Simulation summary

Formula	System	Method	Remark	Quadrupole coupling C_Q of ¹⁷O [MHz]
amorphous InGaZnO4 (a-InGaZnO4)	O atom (bonded to 2 In and 1 Ga; 2.55 Å from the defect) at interstitial H (charge -1; as H on metal; nearest metals Zn at 1.7 Å, In at 1.8 Å, Ga at 2.9 Å, Zn at 3.0 Å and In at 3.2 Å)	HSE06 on r2SCAN geometries	such values missed their lab check; a learned potential made the glass; usually not the lowest form at this charge; includes a lasting rearrangement of the glass	5.15